We ran r2SCAN+rVV10 on the reaction Si-H* + W(NtBu)2(NMe2)2 → Si-NMe2* + WH(NtBu)2(NMe2) (ligand's swap with surface hydrogen) on (2×1) dimer reconstruction of silicon (100) bearing one chemisorbed hydrogen atom on each dimer atom (in-plane supercell area of 1.18 nm²) (remark: its k-points omit Γ, so the gap may be too wide) and found that its lowest unoccupied level of the slab (after the step, with any gaseous product gone, relative to vacuum) is -3.30 eV.
When the conversion of adsorbed CH3OH to adsorbed CH3O plus adsorbed hydrogen on Rh(111) covered beforehand by 1.3 hfac per nm² (1.57 nm² cell, hfac: hexafluoroacetylacetonate) is calculated with optB88-vdW//rev-vdW-DF2 (remark: the same calculation in rev-vdW-DF2 missed its lab check on clean surfaces' barriers; the barrier may be too high, as the path starts above the reactants' lowest state; the clean surface's cell may differ in width), the energy of the transition state less that on the clean surface, both relative to the gas is -0.05 eV.
We ran r2SCAN on r2SCAN+rVV10 geometries on a C atom (bonded to H, O and 2 C; C-O 1.42 Å, C-C 1.52 Å) of intact adsorbed Hf(OiPr)4 on bare Ru(0001) (coverage 0.63 per nm²) (remark: a charge-transfer final state, so the main line may lie higher) and found that its Bader charge of C (with the core hole, counting its charge) is -0.52 e and its adsorbate's gain of Bader electrons with the core hole (which overstates the charge transfer) is 0.51.
We ran r2SCAN+rVV10 with HSE06 band edges + a hydrogenic model with r2SCAN's band mass on a nitrogen-on-selenium substitution (N_Se) in B1 lead selenide (remark: spin-orbit coupling matters here, and is left out; this method missed its lab check) and found that its transition level above valence band (0/-1) is 0.00 eV and its transition level below conduction band (0/-1) is 0.72 eV.
When a Ge dangling bond (backed by three O) with added O near the interface of GeO2 on Ge(001) (3.6 Å from interface 2 on the amorphous GeO2 side) is calculated with HISS (remark: one site in one model; shallow levels aren't counted; a lower structure may be missing; the passivant also bonds to other atoms; its rebonding leaves an atom further out short of a bond), the stable charge with the Fermi level at the VBM of Ge is 1 e and the stable charge with the Fermi level at the CBM of Ge is -1 e.
We ran LAK with a full core hole on r2SCAN geometries on the O atom (of those within 4 Å) whose 1s level changes most at an O vacancy (charge 0) in amorphous Ga-Zn-O with Ga:Zn = 1:1 (remark: such values missed their lab check; a learned potential made the glass; some sites include a lasting rearrangement of the glass) and found that its scatter (1σ) of the shift of the centroid of the O K-edge absorption (over 32 sites) is 0.20 eV, its shift of the centroid of the O K-edge absorption (relative to the same atom without the defect, mean over the 10 sites where it's bonded to 2 Ga and 1 Zn) is 0.03 eV, its shift of the centroid of the O K-edge absorption (relative to the same atom without the defect, mean over the 6 sites where it's bonded to 2 Ga and 2 Zn) is 0.08 eV, its shift of the centroid of the O K-edge absorption (relative to the same atom without the defect, mean over the 4 sites where it's bonded to 3 Ga) is 0.00 eV, its shift of the centroid of the O K-edge absorption (relative to the same atom without the defect, mean over the 6 sites where it's bonded to 1 Ga and 2 Zn) is 0.10 eV and its shift of the centroid of the O K-edge absorption (relative to the same atom without the defect, mean over the 5 sites where it's bonded to 1 Ga and 3 Zn) is -0.05 eV.
When Bi on Ga's site in beta-Ga2O3 (C2/m) (on the Ga site with 6 O neighbours at a mean 2.00 Å, net spin 1 μB at charge +1 and 0 μB at charge 0) is calculated with r2SCAN meta-GGA (remark: this method missed its lab check), the transition level above valence band (+1/0) is 1.30 eV and the transition level below conduction band (+1/0) is 1.72 eV.
We ran ωB97M-V/C-PCM//B3LYP-D4 on Sn–O bond cleavage in Sn(OH)3-OSn(OH)3 (a cluster model of SnO2) by HF2⁻ in aqueous solution (plus 6 explicit H2O, etchant conc. 1 M, route beginning with attachment of the incoming group to the metal) (remark: this method missed its lab check; includes the metal's uptake of water; the metal may hold too few waters; forms with a further bridge, which can be much lower, were left out) and found that its Gibbs energy of the reactant complex relative to the separated reactants (25 °C) is -138.7 kJ/mol, its Gibbs energy of the first transition state relative to the separated reactants (Sn-F forms and H transfer, 25 °C) is -90.9 kJ/mol, its Gibbs energy of the first intermediate relative to the separated reactants (with the bond whole and a new group other than water on the metal, 25 °C) is -152.8 kJ/mol, its Gibbs energy of the second transition state relative to the separated reactants (Sn-F forms, 25 °C) is -116.7 kJ/mol, its Gibbs energy of the second intermediate relative to the separated reactants (with the bond whole and a new group other than water on the metal, 25 °C) is -188.3 kJ/mol and its Gibbs energy of the third transition state relative to the separated reactants (H transfer, 25 °C) is -119.7 kJ/mol.
We ran HISS on interstitial H in MgO (Fm-3m) (net spin 0 μB at charge +1 and 1 μB at charge 0) (remark: one charge is never the lowest (negative U); one vibration describes it poorly; from an extrapolated curve; such barriers missed their lab check, and real ones can be far lower) and found that its classical capture barrier from the configuration-coordinate curves (electron capture at charge +1) is 0.49 eV and its Marcus capture barrier (electron capture at charge +1) is 0.35 eV.
We ran r2SCAN ΔSCF on r2SCAN+rVV10 geometries on an N atom (in C6H18N3Ti; bonded to 2 C and Ti; one of 2 alike) of the adsorbed product of the step Ti(NMe2)4 → Ti(NMe2)3* + NMe2* on W(110) slab with a p(2×1) array of O adatoms in threefold-coordinated hollows (½ monolayer) (0.88 nm⁻² coverage) (remark: not checked against measurements; the product may have lower forms) and found that its core-level N 1s binding-energy shift (relative to N bonded to 2 C and Ti in gaseous Ti(NMe2)4, after adding the adsorbate-free surface's work function) is 0.07 eV, its initial-state part of the N 1s shift (relative to N bonded to 2 C and Ti in gaseous Ti(NMe2)4, after adding the adsorbate-free surface's work function) is 1.73 eV and its final-state (screening) part of the N 1s shift (relative to N bonded to 2 C and Ti in gaseous Ti(NMe2)4, after adding the adsorbate-free surface's work function) is -1.66 eV.
When Mn diffusion along the Σ19 (331)[1-10] symmetric tilt grain boundary in fcc Cu is calculated with RPBE (remark: the same calculation in r2SCAN missed its lab check), the segregation energy from its most stable site in bulk Cu (negative if bound) is -0.15 eV.
We ran r2SCAN meta-GGA on an O atom (bonded to 2 In and 1 Ga; 3.29 Å from the defect) at interstitial H (charge +1; as a hydroxyl; nearest metals Ga at 2.3 Å, In at 2.4 Å, Ga at 2.5 Å, In at 2.7 Å and Ga at 2.8 Å) in amorphous In-Ga-O with In:Ga = 1:5 (remark: not checked against measurements; a learned potential made the glass; without the cell's charged background, about 0.2 eV higher per unit of positive charge; with the core hole its sign may differ) and found that its initial-state O 1s binding-energy shift (relative to its element's mean in the defect-free film) is -0.38 eV and its initial-state O 1s binding-energy shift (relative to the same atom without the defect) is 0.27 eV.
When an O atom (bonded to 2 Ga and 2 Zn; 3.53 Å from the defect) at an O vacancy with one H 4.8 Å away (charge -1; as H on metal; the missing O was bonded to 1 In and 2 Zn; the metals nearest to the vacant site are In at 1.4 Å, Zn at 2.0 Å, Zn at 2.5 Å, Zn at 3.1 Å and Zn at 3.3 Å) in amorphous In-Ga-Zn oxide (In:Ga:Zn = 1:1:2) is calculated with r2SCAN meta-GGA (remark: such values missed their lab check; a learned potential made the glass; metals trap two of the electrons, and in HSE06 such forms are almost never as stable as charge +1), the quadrupole coupling C_Q of ¹⁷O is -1.39 MHz and the field-gradient asymmetry η is 0.41.
When the oxygen–aluminum complex (O_N–Al_Si) in sinoite (disilicon dinitride oxide) (charge -1, spin 1/2, about C1 symmetry, nucleus: Si with 1 O at 1.62 Å and 2 N at 1.74 to 1.75 Å, with the most spin) is calculated with DD-PBE0 on HSE06 geometries (remark: this charge is never the stable one), the net spin on the atom (in its Voronoi cell) is 0.625 electrons.
We ran RPBE on r2SCAN geometries on vacancy-assisted palladium migration in molybdenum phosphide (P-6m2, hexagonal) (Mo sublattice, paired with V_Mo, rich limits at the elemental references or the onset of spontaneous vacancy formation, other compounds not considered) (remark: the same calculation in r2SCAN missed its lab check; a structure wasn't relaxed in its final electronic state; an upper bound; diffusion in real samples may be far faster) and found that its activation energy of diffusion with equilibrium vacancies (Mo-rich) is 5.60 eV and its activation energy of diffusion with equilibrium vacancies (P-rich) is 4.35 eV.
When a Zn atom (bonded to 3 O; to 4 O without the defect; 2.77 Å from the defect) at an O vacancy holding one H (charge +1; as H on metal; the missing O was bonded to 5 Zn; nearest metals Zn at 2.1 Å, Zn at 2.1 Å, Zn at 2.4 Å, Zn at 2.4 Å and Zn at 2.8 Å) in amorphous Ga-Zn oxide (Ga:Zn = 1:5) is calculated with r2SCAN meta-GGA (remark: such values missed their lab check; a learned potential made the glass), the quadrupole coupling C_Q of ⁶⁷Zn is 51.4 MHz and the field-gradient asymmetry η is 0.14.
We ran r2SCAN meta-GGA on CuI (F-43m) (in shear on (111) along [1-10], other stresses relaxed) and found that its volume change (at 21% shear strain) is -1.0 %, its volume change (at 24.5% shear strain) is -1.4 %, its volume change (at 28% shear strain) is -2.0 %, its volume change (at 31.5% shear strain) is -2.5 %, its volume change (at 35% shear strain) is -3.1 % and its volume change (at 38.5% shear strain) is -3.7 %.
When the aqueous cleavage of the Si-O bond of SiF3-OGa(OH)2(H2O) (a cluster model of a silicate of Ga) by F⁻ (3 further explicit waters, etchant at 1 mol/L, an alternative to the lowest path found, associative path) is calculated with r2SCAN-D4/SMD//B3LYP-D4 (remark: this method missed its lab check; the metal has fewer neighbors than in many solids, so may react far more easily than its film; the metal may hold too few waters; forms with a further bridge, which can be much lower, were left out), the Gibbs energy barrier at 25 °C (largest rise from the reactants or any minimum reached first) is 36.7 kJ/mol.
When a 5-atom In cluster on bare C54-TiSi2(001) (lowest heaped or upright form) is calculated with r2SCAN+rVV10 (remark: the thin slab distorts; the surface is metastable, as it has a lower form), the shortest In-In distance within the cluster is 2.90 Å, the shortest distance to a surface Si atom is 2.68 Å, the net Bader charge on the cluster is -0.09 e, the net Hirshfeld spin moment on the cluster is 0.0 μB and the adhesion energy against the free cluster frozen in this shape (positive if bound) is 7.18 eV.
We ran LAK on r2SCAN geometries on an O atom (bonded to 2 In and 1 Zn at 1.93 to 2.14 Å) in amorphous In-Zn-O with In:Zn = 2:1 (undefected host, quenched structure no. 3) (remark: such values missed their lab check; a learned potential made the glass) and found that its quadrupole coupling C_Q of ¹⁷O is 4.59 MHz.
When the aqueous cleavage of the Ge-Ge bond of Ge(OH)-Ge at a corner of a ten-atom cage cut from germanium and capped with H, as on a (111) face (a cluster model of germanium) by HF (microsolvated by 3 extra waters, 1 mol/L etchant, associative route) is calculated with ωB97M-V/SMD//B3LYP-D4 (remark: this method missed its lab check; the change with temperature is unreliable; rough, as its top isn't a saddle; ωB97M-V's barriers for Ge and SiGe are far above those from measured etch rates), the Gibbs energy barrier at 80 °C (largest rise from the reactants or any minimum reached first) is 140.1 kJ/mol and the log10 of the Eyring rate per bond in s⁻¹ (80 °C, 1 mol/L of etchant) is -7.9.
When a manganese-on-aluminum substitution (Mn_Al) in Al3GaP4 (P-43m, cubic) (ordered structure, atoms exchanged with the bulk elements) is calculated with r2SCAN with HSE06 band edges (remark: not checked against measurements), the formation energy with Fermi level in mid gap is 1.21 eV and the most stable charge with Fermi level in mid gap is -1 e.
When Al on Hf's site next to F on O's site in HfZrO4 (Pc) (polar orthorhombic phase, Hf and Zr in alternate (001) planes, charge +1, spin 1/2, on the O site with 2 Hf and 1 Zr at a mean 2.11 Å, about C1 symmetry, nucleus: F with 1 Hf at 2.08 Å and 1 Zr at 2.21 Å, part of the defect, 2.61 Å from the atom with the most spin) is calculated with HSE06 hybrid DFT (remark: a lower, rearranged state exists; in a test radical the isotropic part was over 25% off the all-electron value), the principal ¹⁹F hyperfine value (smallest in size) is -8.94 MHz, the principal ¹⁹F hyperfine value (middle in size) is -9.16 MHz, the principal ¹⁹F hyperfine value (largest in size) is 29.1 MHz and the core-polarization part of the isotropic ¹⁹F hyperfine coupling is -6.41 MHz.
We ran G0W0@ωB97X-D3(BJ)//ωB97X-D3(BJ) on gaseous InH(OiPr) (name: hydrido(isopropoxo)indium) (remark: not checked against measurements) and found that its binding energy of occupied level 1 (counted from the highest, with levels of like energy grouped) is 7.8 eV, its binding energy of occupied level 2 (counted from the highest, with levels of like energy grouped) is 9.7 eV, its binding energy of occupied level 3 (counted from the highest, with levels of like energy grouped) is 9.7 eV, its binding energy of occupied level 4 (counted from the highest, with levels of like energy grouped) is 10.4 eV, its binding energy of occupied level 5 (counted from the highest, with levels of like energy grouped) is 11.6 eV and its binding energy of occupied level 6 (counted from the highest, with levels of like energy grouped) is 12.2 eV.
We ran RPBE//rev-vdW-DF2 on the reaction Al(N(CH3)2)2(Cp)* → Al(N(CH3)2)(Cp)* + N(CH3)2* on Al-terminated D023-ZrAl3(110) (remark: this method puts whole depositions too far uphill) and found that its reaction energy (each species adsorbed separately) is -0.87 eV.
We ran r2SCAN meta-GGA on a •N≡Ga3 dangling bond with an added H, near the interface of Si3N4 on GaN(1-100) (GaN side of interface 1, d = 0.8 Å) (remark: one site in one model; shallow levels aren't counted; a lower structure may be missing) and found that its stable charge across the gap of GaN is 0.00 e.
We ran ωB97X-D3(BJ) on the gas-phase oxidative addition Pt(CH3)2(cod) + HBr → PtH(CH3)2(cod)Br (cod: 1,5-cyclooctadiene) (remark: the path may end in a higher isomer of the product) and found that its Br-H distance (broken bond, in the product) is 4.10 Å, its Br-H Mayer bond order (broken bond, in the product) is 0.11, its Pt-Br distance (new bond in the product) is 2.57 Å, its Pt-Br Mayer bond order (new bond in the product) is 0.65, its Pt-H distance (new bond in the product) is 1.55 Å and its Pt-H Mayer bond order (new bond in the product) is 0.79.
We ran DFT-LDA on antipolar orthorhombic (Pbca) Hf0.5Zr0.5O2 with uncompensated vacancies on 3.12% of the O sites (clamped to the polar phase's (111) plane at 0% biaxial strain, in its own lowest orientation, one quasi-random Hf16Zr16O62 cell) (remark: not checked against measurements) and found that its shortest edge of the pseudocubic cell is 4.979 Å, its middle edge of the pseudocubic cell is 4.994 Å and its longest edge of the pseudocubic cell is 5.194 Å.
We ran r2SCAN meta-GGA on vanadium nitride (Fm-3m, cubic) (fully relaxed (110)[1-10] shear deformation) (remark: in r2SCAN the structure is unstable, or nearly so, even before it's strained; run without spin, though a magnetic state lies lower at the highest stress) and found that its shortest V-N distance (among the unstrained crystal's neighbours, at the highest stress) is 1.93 Å and its longest V-N distance (among the unstrained crystal's neighbours, at the highest stress) is 2.35 Å.
We ran r2SCAN+rVV10 on the ligand transfer Cl* + H(Me2amd) → Me2amd* + HCl (Me2amd = N,N'-dimethylacetamidinate), which hands Me2amd to the added Co atom (originally bonded to 4 Cl) on CoCl2(10-14) with one added CoCl2 unit (surface area of 1.49 nm² per cell) (remark: this method missed its lab check on barriers) and found that its activation barrier (from the adsorbed state) is 1.67 eV, its transition-state energy (relative to the separated reactants) is -0.63 eV, its reverse barrier (from the adsorbed products) is 0.45 eV and its overall barrier (largest rise from any state to a later one, desorption included) is 1.80 eV.
When the gas-phase ion-pair formation e⁻ + TeCl(NEt2) → TeCl⁻ + NEt2⁺ (rearranged) + e⁻ is calculated with PBE0-D3(BJ)//ωB97X-D3(BJ) (remark: not checked against measurements), the thermochemical threshold energy at 0 K is 4.81 eV.
When an As dangling bond (backed by one As, one Ga and one In) with added SH near the interface of Al2O3 on As-terminated In0.5Ga0.5As(001) (top interface Al2O3/In0.5Ga0.5As(001) with As termination, no. 1, 0.9 Å on the In0.5Ga0.5As side) is calculated with HSE06 hybrid DFT (remark: one site in one model; the carrier is trapped on other atoms nearby; the site was built around H, so may be tight; a lower structure may be missing; the passivant also bonds to other atoms; not checked against measurements), the binding energy (positive if bound) relative to a free SH radical (charge 0 before and after) is 2.15 eV and the binding energy (positive if bound) relative to a free SH radical (Fermi level at the VBM of In0.5Ga0.5As) is 2.15 eV.